DFT results

With transition-state theory on RPBE//r²SCAN+rVV10, we obtain for the etch step (*Ge)2(*GeBr)GeBr + HF(g) → (*Ge)2(*GeBr)GeF + HBr(g) (HF replacing Br) on Br-Ge(100) surface (2×1, 1 Br on each dimer atom) (supercell cross-section 1.28 nm²) (remark: r2SCAN+rVV10 missed its lab check on barriers) a log10 of the rate of crossing the barrier in s⁻¹ (from the gas at 1 Torr, per free site, 25 °C) of -16.0, a log10 of the rate of crossing the barrier in s⁻¹ (from the gas at 1 Torr, per free site, 250 °C) of -7.8 and a log10 of the rate of crossing the barrier in s⁻¹ (from the gas at 1 Torr, per free site, 600 °C) of -3.3.
Calculations on Zn on Ga's site next to a vacancy of Ga in wurtzite GaN [P63mc] (net spin 1 μB at charge +1 and 0 μB at charge 0) with HISS (remark: the same atoms are lower as another defect; such barriers missed their lab check, and real ones can be far lower) yield a classical capture barrier from the configuration-coordinate curves (electron capture at charge +1) of 1.01 eV, a Marcus capture barrier (electron capture at charge +1) of 1.04 eV and a Marcus capture barrier (hole capture at charge 0) of 0.22 eV.
With r²SCAN+rVV10, we obtain for polar orthorhombic (Pca21) Hf0.5Zr0.5O2 with Ba on 3.12% of the cation sites and compensating vacancies on 1.56% of the O sites ((001) film at +2% biaxial strain, one quasi-random Zr16Hf15BaO63 cell, uniform polarization reversal with oxygen crossing the cation planes, through Pbcm) (remark: this method missed its lab check; real films switch at far lower fields) an intrinsic coercive field from the path's steepest slope (forward) of 15.6 MV/cm and an intrinsic coercive field from the path's steepest slope (backward) of 15.5 MV/cm.
With ωB97X-D3(BJ), we obtain for gaseous Sb(N(CH3)2)2(SiH3) a dipole moment of 1.15 D.
With harmonic transition-state theory on RPBE//rev-vdW-DF2, we obtain for MoCl4* → MoCl3* + Cl* on Mo(321) already carrying 7.2 × 10¹⁴ CH3/cm² (cell cross-section 1.11 nm^2) (remark: the layer rearranges into a higher form than its reference, and a lower one may exist; an adsorbed state may be short-lived; the saddle has no imaginary mode on a rigid slab; the search may have missed a lower arrangement of the layer; may be too fast, as any rise to the separated fragments isn't counted) a log10 of the forward rate constant in s⁻¹ (200 °C) of 9.0, a log10 of the forward rate constant in s⁻¹ (300 °C) of 9.7 and a log10 of the forward rate constant in s⁻¹ (400 °C) of 10.2.
Calculations on the reaction Ir(C2H4)2(Cp)* + O* → Ir(C2H4)2* + cyclo[CH(O)CHCHCHCH]* on Ir(111) precovered with 5.0 O per nm² (cell cross-section 1.61 nm^2) with rev-vdW-DF2 (remark: this method missed its lab check on clean surfaces' barriers; the path may rise further; only an estimate, as no saddle converged) yield an activation barrier from the separately adsorbed reactants of 1.51 eV.
With r2SCAN meta-GGA, we obtain for a suspended (001)-oriented film, 3.12 nm in thickness, of tungsten disilicide [I4/mmm, tetragonal] (24 atomic layers thick, terminated on each side by Si 1.29 Å above the next W plane before relaxation, current in the [110] direction at 300 K) (remark: not checked against measurements) a ballistic conductance per width of 7.92 G₀/nm, a ballistic conductance per cross-sectional area of 0.197 ×10¹⁵ S/m², a ratio to the bulk's ballistic conductance per area of 1.50 and a ratio to the bulk's conductivity (at the same constant relaxation time) of 1.26.
With DD-PBE0 on HSE06 geometries, we obtain for Y on the Ti site paired with the H interstitial in anatase titanium dioxide [I41/amd, tetragonal] (charge +1, spin 1/2, about Cs symmetry, nucleus: Ti with 6 O at 1.82 to 2.13 Å, 2.13 Å from the atom with the most spin) (remark: a lower, rearranged state exists) an isotropic ⁴⁷Ti hyperfine coupling a of 2.60 MHz, an axial ⁴⁷Ti hyperfine coupling b (A∥ = a + 2b) of -0.14 MHz, a quadrupole coupling eQVzz/h of ⁴⁷Ti of 27.3 MHz and a net spin on the atom (in its Voronoi cell) of -0.020 electrons.
Calculations on Ga on the Al site paired with Zr on the Al site in α-alumina [R-3c, rhombohedral] (charge-state-specific ground-state geometry) with HSE06 hybrid DFT (remark: not checked against measurements) yield a change in formation energy at a hydrostatic volume change of -1.5% (charge +1, Fermi level at the valence band top) of 327 meV, a change in formation energy at a hydrostatic volume change of +1.5% (charge +1, Fermi level at the valence band top) of -316 meV, a change in formation energy at -2% biaxial strain in the (001) plane (charge +1, Fermi level at the valence band top) of 858 meV, a change in formation energy at +2% biaxial strain in the (001) plane (charge +1, Fermi level at the valence band top) of -586 meV, a change in formation energy at -1% strain under uniaxial stress along [100] (charge +1, Fermi level at the valence band top) of 146 meV and a change in formation energy at +1% strain under uniaxial stress along [100] (charge +1, Fermi level at the valence band top) of -107 meV.
With HSE06//r²SCAN+rVV10, we obtain for the reaction H(surface) + HI(g) → I(surface) + H2(g) on 4H-SiC(000-1), with one H on each top C atom, after replacing 6.1 H per nm² by I (0.98 nm² cell) (remark: r2SCAN+rVV10 missed its lab check on metals; on the hexagonally stacked one of this polytype's two terraces) a mean reaction energy (from zero up to this coverage) of 1.14 eV and a mean reaction energy (from 3.1 per nm² up to this coverage) of 1.64 eV.
With RPBE on r²SCAN geometries, we obtain for Bi-for-Ru substitution in amorphous Ru50Ta50 (avg. over sites) (remark: not checked against measurements; a learned potential made the glass; only 2 sites gave a value) a substitution energy (against bulk Bi and bulk Ru) of 2.10 eV.
With HSE06 on r²SCAN geometries, we obtain for a Ga atom (bonded to 4 O; to 5 O without the defect; 2.40 Å from the defect) at an O vacancy (charge +2; the missing O was bonded to 3 In and 1 Ga; nearest metals In at 1.9 Å, In at 2.2 Å, Ga at 2.4 Å, In at 2.6 Å and In at 3.3 Å) in amorphous oxide of In and Ga in the atomic ratio 3:1 (remark: such values missed their lab check; a learned potential made the glass) a quadrupole coupling C_Q of ⁷¹Ga of 18.7 MHz.
Calculations on N on Si's site with added H near the interface of pseudomorphic Si0.75Ge0.25 on Si(001) (3.1 angstroms inside the Si0.75Ge0.25 from interface 1) with HSE06 hybrid DFT (remark: one site in one model; not checked against measurements) yield a passivation reaction energy (negative if exothermic) exchanging atoms with H2 molecules (Fermi level at mid-gap of Si0.75Ge0.25) of -0.69 eV.
With PW6B95-D3(BJ)//ωB97X-D3(BJ), we obtain for the product complex of the gas-phase ligand exchange Ni(acac)2 + SiCl4 → Ni(acac)Cl + SiCl3OC(CH3)(CHC(CH3)(O)) (triplet; acac: acetylacetonate) (remark: not checked against measurements; a ground state's spin is unsure) an enthalpy at 298 K relative to the separated reactants of -37.4 kJ/mol.
Calculations on interstitial As in MgZn7Se8 [F-43m] (an ordered alloy) with r2SCAN meta-GGA (remark: the spin is unsure; a lower state may be missing) yield a unpaired electrons (charge +1) of 0.0, a unpaired electrons (charge 0) of 1, a unpaired electrons (charge -1) of 0.0 and a local moment on the As atom (charge 0, in its PAW sphere) of 0.24 μB.
With HSE06 hybrid DFT, we obtain for an added F atom (bonded to 1 Zn at 2.02 Å and 1 Hf at 2.04 Å with an angle of 122°; 0.5 Å into the amorphous HfO2 from the interface) at an O vacancy with added 2 F (charge +2; 1.5 Å into the amorphous HfO2 from the interface) in a stack of amorphous HfO2 on amorphous InGa3Zn2O8 (remark: one small model of the interface; includes a wider rearrangement of the stack) an intrinsic-atomic-orbital (IAO) charge of F (ground state) of -0.60 e.
Calculations on an O atom (neighbours Ga at 1.81 Å (which has 4 O), In at 2.10 Å (5 O), In at 2.16 Å (6 O)) in amorphous 5:1:3 indium-gallium-zinc oxide (quenched, defect-free, sample ID 5, 1 eV broadening applied, energy calibrant: measured ZnO peak) with r²SCAN with half a core hole (remark: such values missed their lab check; a learned potential made the glass) yield an onset of the O K-edge absorption (where the cross-section reaches 0.25 Mb) of 531.90 eV, a centroid of the O K-edge absorption (over 528 to 548 eV) of 538.94 eV, a peak energy of the O K-edge absorption (1st of 3 peaks) of 533.9 eV, a peak energy of the O K-edge absorption (2nd of 3 peaks) of 537.8 eV and a peak energy of the O K-edge absorption (3rd of 3 peaks) of 545.2 eV.
With HSE06 hybrid DFT, we obtain for Nb on the Hf site paired with Sr on the Hf site in monoclinic hafnium oxide [P21/c, monoclinic] (charge 0, spin 1/2, about C1 symmetry, nucleus: O with 1 O at 2.08 Å and 4 Hf at 2.19 to 2.46 Å, 2.08 Å from the atom with the most spin) (remark: this charge is never the stable one) an isotropic ¹⁷O hyperfine coupling a of -80.5 MHz, an axial ¹⁷O hyperfine coupling b (A∥ = a + 2b) of -69.5 MHz, a quadrupole coupling eQVzz/h of ¹⁷O of -6.43 MHz, a field-gradient asymmetry η of 0.05, a net spin on the atom (in its Voronoi cell) of 0.424 electrons and a net s spin on the atom (in its PAW sphere) of 0.013 electrons.
Calculations on the O atom (of those within 4 Å) whose 1s level changes most at an O vacancy holding one H (charge -1; with two electrons trapped on metals) in amorphous Ga-Zn oxide (Ga:Zn = 1:5) with r²SCAN ΔSCF (remark: not checked against measurements; a learned potential made the glass; without the cell's charged background, about 0.2 eV higher per unit of positive charge; some sites may ionize in a larger cell; some sites aren't minima in HSE06; most sites are probably less stable than at charge +1) yield a core-level O 1s binding-energy shift (relative to its element's mean in the defect-free film, mean over 25 sites) of -0.31 eV, a core-level O 1s binding-energy shift (relative to its element's mean in the defect-free film, lowest of 25 sites) of -1.16 eV, a core-level O 1s binding-energy shift (relative to its element's mean in the defect-free film, highest of 25 sites) of 0.93 eV, a core-level O 1s binding-energy shift (relative to its element's mean in the defect-free film, mean over the 3 sites where it's bonded to 1 Ga and 2 Zn) of -0.78 eV, a core-level O 1s binding-energy shift (relative to its element's mean in the defect-free film, mean over the 9 sites where it's bonded to 1 Ga and 3 Zn) of -0.04 eV and a core-level O 1s binding-energy shift (relative to its element's mean in the defect-free film, mean over the 7 sites where it's bonded to 4 Zn) of -0.47 eV.
Calculations on Ge on the Ga site paired with Mg on the Ga site in β-gallium oxide (charge-state-specific ground-state geometry) with HSE06 hybrid DFT (remark: not checked against measurements) yield a relaxation volume (charge +1, Fermi level at the valence band top) of 3.4 Å³ and a relaxation volume (charge +1, Fermi level at the conduction band bottom) of 10.9 Å³.
With PBE0-D3(BJ)//ωB97X-D3(BJ), we obtain for the gas-phase adduct of Sn(OH)2Cl2 with H2O preceding protonolysis to Sn(OH)3Cl and HCl (in the singlet electronic state) (remark: not checked against measurements) an enthalpy at 298 K relative to the separated reactants of -50.7 kJ/mol.
Calculations on layered hexagonal Al0.67Sc0.33N doped with 16.7 cat% Y, held flat (in-plane cell vectors of the wurtzite phase's (0001) plane scaled by -2% biaxial strain, one special quasi-random Al24Sc16Y8N48 cell) with r2SCAN meta-GGA (remark: not checked against measurements) yield a lattice constant a of 3.336 Å and a lattice constant c of 4.726 Å.
Calculations on Zn(C2H5)F adsorbed on Pt(111) with r²SCAN+rVV10//rev-vdW-DF2 (remark: the same calculation in rev-vdW-DF2 missed its lab check on binding energies) yield a harmonic free energy of adsorption at 10 Pa (200 °C) of -0.39 eV, a harmonic free energy of adsorption at 10 Pa (300 °C) of -0.15 eV and a harmonic free energy of adsorption at 10 Pa (400 °C) of 0.09 eV.
Calculations on Mg on the Sc site paired with a vacancy on the Sc sublattice in cubic scandium oxide [Ia-3, cubic] (charge-state-specific ground-state geometry) with HSE06 hybrid DFT (remark: the spin is unsure; not checked against measurements) yield a change in formation energy at a hydrostatic volume change of -1.5% (charge 0) of 31 meV, a change in formation energy at a hydrostatic volume change of +1.5% (charge 0) of -54 meV, a change in formation energy at -2% biaxial strain in the (001) plane in the most favourable orientation (charge 0) of -87 meV, a change in formation energy at +2% biaxial strain in the (001) plane in the most favourable orientation (charge 0) of -209 meV, a change in formation energy at -1% strain under uniaxial stress along [110] in the most favourable orientation (charge 0) of -91 meV and a change in formation energy at +1% strain under uniaxial stress along [110] in the most favourable orientation (charge 0) of -81 meV.